DFT results

r²SCAN molecular dynamics predicts that a knocked-on sulfur atom in WS2 (tungsten disulfide) (2H phase, CN = 3 (W), 150-atom supercell, T = 0 K, r2SCAN+rVV10 lattice parameters, v₀ ∥ [-1 0.24 0.76 0.03], 38° from a bond axis, miss distance 0.9 Å to the S atom 3.0 Å ahead, single MD trajectory, 20.6 eV PKA) has a ΔE_pot at 443.43 fs (relative to the pristine crystal) of 11.69 eV.
RPBE on r²SCAN geometries predicts that a recoiling N atom in BN (hexagonal BN structure, bonded to 3 B, 192-atom cell at 0 K, at r2SCAN+rVV10's lattice, kicked about 3° off [10-10], 57° from pointing at a bonded neighbour, on a line that passes 0.1 Å from the B atom 2.9 Å ahead, one trajectory after a recoil of 32.6 eV) (remark: not checked against measurements) has a trajectory's peak potential energy above that of the defect-free crystal of 24.44 eV.
DFT-r2SCAN gives a knocked-on oxygen atom in Si2N2O (disilicon dinitride oxide) (sinoite-type, c < b < a setting, 2-coordinated by Si, 200-atom cell, T = 0 K, PKA direction ~3° from [100], 18° from the closest bond direction, passing 0.5 Å from the Si atom 1.6 Å ahead, one run, E_PKA = 35.7 eV) (remark: not checked against measurements) a trajectory's peak potential energy above that of the defect-free crystal of 28.16 eV.
PBEsol on r²SCAN geometries gives a knocked-on tellurium atom in Sb2Te3 (antimony telluride) (tetradymite structure, PKA bonded to 6 Sb, 140-atom supercell at 0 K, r2SCAN+rVV10 lattice constants, recoil direction [0.61 -1 0.39 -0.08], 37° off the nearest bond direction, impact parameter 1.6 Å to the Te atom 4.0 Å ahead, single trajectory at a PKA energy of 20.6 eV) (remark: not checked against measurements) a trajectory's peak potential energy above that of the defect-free crystal of 13.68 eV.